First-principles data

When CaV3O5 (P21/m) is calculated with r²SCAN+U, the bulk modulus K is 173 GPa.

When MgTi₂O₄ (I4₁/a) is calculated with r²SCAN+U, the bulk modulus K is 163 GPa.

When CaV4O9 (P4/n) is calculated with r²SCAN+U+rVV10, the bulk modulus K is 67 GPa.